Computed values

We ran HSE06 on Au2Cu3NiSn2 (Amm2) and found that its ΔH$_f$ is -0.1 eV per atom.